Calculated properties

compound & symmetry & case & theory & remark & result \\
\hline
NbMo$_2$CrC$_2$ & P3m1 & tantalum-for-niobium substitution (Ta$_{Nb}$), 1/4 substitution & r²SCAN & doubtful: the average over energy may be far from the value at the Fermi level itself, and can even change the other way & density of states within about 0.4 eV of the Fermi level 0.551 states/eV per atom \\
CaZn$_2$Ga$_3$ & P6/mmm & - & HSE03 & - & density of states within about 0.4 eV of the Fermi level 0.307 states/eV per atom \\
Ta2NbN3 & Amm2 & - & PBEsol & doubtful: the average over energy may be far from the value at the Fermi level itself, and can even change the other way & density of states within about 0.4 eV of the Fermi level 0.105 states/eV per atom \\
Sr$_2$LaCu$_9$ & C2/m & - & PBEsol & - & density of states within about 0.4 eV of the Fermi level 0.530 states/eV per atom \\
IrCo$_2$Ag & R$\bar{3}$m & nickel-for-cobalt substitution (Ni$_{Co}$) (next to 9 Co and 3 Ir), x_Ni = 25% & r²SCAN & - & density of states within about 0.4 eV of the Fermi level 0.916 states/eV per atom; spin polarisation near the Fermi level -44.07 %; net spin moment of the cell 6.468 μB; largest spin moment on one atom 2.073 μB \\
Co$_2$Pt$_6$Ni & Fmmm & neutral nickel antisite on the cobalt site (Ni$_{Co}$), cell size N$_{atoms}$ = 27 & r²SCAN & - & density of states within about 0.4 eV of the Fermi level 0.797 states/eV per atom; spin polarisation near the Fermi level -46.53 %; net spin moment of the cell 20.81 μB; largest spin moment on one atom 2.270 μB \\
SrMg$_4$Zn & Pmma & neutral zinc-site vacancy (V$_{Zn}$), cell size N$_{atoms}$ = 48 & HSE06 & - & density of states within about 0.4 eV of the Fermi level 0.417 states/eV per atom \\
Ba₂YSnO₆ & Fm-3m & - & HSE06 & - & density of states within about 0.4 eV of the Fermi level 0.616 states/eV per atom \\
Rh$_2$Sb & Pnma & - & SCAN & - & density of states within about 0.4 eV of the Fermi level 0.635 states/eV per atom \\
SrPtAl$_6$ & P4/mmm & palladium-for-platinum substitution (Pd$_{Pt}$), 1/4 substitution & LDA & - & density of states within about 0.4 eV of the Fermi level 0.296 states/eV per atom \\
LaPd6Cu6 & C2/m & neutral Cu vacancy (site 2 of 2), 26-atom cell & HSE12s & - & density of states within about 0.4 eV of the Fermi level 0.219 states/eV per atom \\
La$_2$NiN$_2$ & Fmmm & - & LDA & - & density of states within about 0.4 eV of the Fermi level 0.432 states/eV per atom \\
Ca$_2$AgCu$_4$As$_3$ & C222 & - & r2SCAN+SOC & - & density of states within about 0.4 eV of the Fermi level 0.285 states/eV per atom \\
Sr$_2$LaF$_8$ & Immm & - & vdW-DF3-opt2 & - & density of states within about 0.4 eV of the Fermi level 0.505 states/eV per atom \\
CoNi$_2$Si$_3$ & P4/mmm & - & WC & - & density of states within about 0.4 eV of the Fermi level 0.460 states/eV per atom \\
LaNi6Si4 & P-6m2 & Bi substituting for Si (9-fold site), 1 in 12 & r²SCAN & - & density of states within about 0.4 eV of the Fermi level 0.558 states/eV per atom \\
TaWMo$_6$ & P4/mmm & neutral tantalum antisite on the molybdenum site (Ta$_{Mo}$) (site 3 of 3), cell size N$_{atoms}$ = 32 & r2SCAN+SOC & - & density of states within about 0.4 eV of the Fermi level 0.447 states/eV per atom \\
BaPdP & P2$_1$3 & neutral barium-site vacancy (V$_{Ba}$), cell size N$_{atoms}$ = 24 & HISS & - & density of states within about 0.4 eV of the Fermi level 0.351 states/eV per atom \\
ordered Ta$_{0.5}$Nb$_{0.5}$W$_2$ & P$\bar{3}$m1 & zirconium-for-tantalum substitution (Zr$_{Ta}$), 1/6 substitution & r²SCAN & - & density of states within about 0.4 eV of the Fermi level 0.516 states/eV per atom \\
V$_2$GaB & R3m & - & MS-B86bl & - & density of states within about 0.4 eV of the Fermi level 0.476 states/eV per atom \\
Pd$_6$MgIn & Cmmm & - & vdW-DF3-opt2 & - & density of states within about 0.4 eV of the Fermi level 0.752 states/eV per atom \\
Zr$_2$Rh$_3$Ni$_3$ & Pmmm & - & PBEsol & - & density of states within about 0.4 eV of the Fermi level 0.907 states/eV per atom; spin polarisation near the Fermi level -9.57 %; largest spin moment on one atom 0.235 μB \\
Ru$_3$Rh$_2$CoAl$_6$ & Immm & neutral rhodium-site vacancy (V$_{Rh}$), cell size N$_{atoms}$ = 24 & optB86b-vdW & - & density of states within about 0.4 eV of the Fermi level 0.415 states/eV per atom \\
RhPtGe$_2$ & Pmn2$_1$ & silver-for-rhodium substitution (Ag$_{Rh}$), 1/8 substitution & LDA & - & density of states within about 0.4 eV of the Fermi level 0.285 states/eV per atom \\
ZrCu$_4$Zn & F$\bar{4}$3m & neutral zirconium antisite on the copper site (Zr$_{Cu}$), cell size N$_{atoms}$ = 24 & r2SCAN+rVV10 & - & density of states within about 0.4 eV of the Fermi level 0.451 states/eV per atom \\
TaIrSi & Pnma & neutral tantalum-site vacancy (V$_{Ta}$), cell size N$_{atoms}$ = 24 & HSE06 & - & density of states within about 0.4 eV of the Fermi level 0.321 states/eV per atom \\
Ru2O5 & C2/c & C substituting for O (site 3 of 3), 1 in 20 & HSE06 & - & density of states within about 0.4 eV of the Fermi level 0.290 states/eV per atom \\
Ba$_3$Cu$_4$P$_4$ & P$\bar{3}$m1 & - & HSEsol & - & density of states within about 0.4 eV of the Fermi level 0.326 states/eV per atom \\
ScBiRu2O6 & R3 & - & r²SCAN & doubtful: the average over energy may be far from the value at the Fermi level itself, and can even change the other way & density of states within about 0.4 eV of the Fermi level 0.662 states/eV per atom \\
Sc2AsTe & P63/mmc & (11-20) surface, 9.8 Å film & HSE12 & - & density of states within about 0.4 eV of the Fermi level 0.324 states/eV per atom \\
Sc$_3$Cu$_2$Zn$_3$ & P$\bar{6}$2m & - & r²SCAN & - & density of states within about 0.4 eV of the Fermi level 0.741 states/eV per atom \\
NiAs-type AlP & - & arsenic-for-aluminum substitution (As$_{Al}$), 1/18 substitution & HSE06 & - & density of states within about 0.4 eV of the Fermi level 0.110 states/eV per atom \\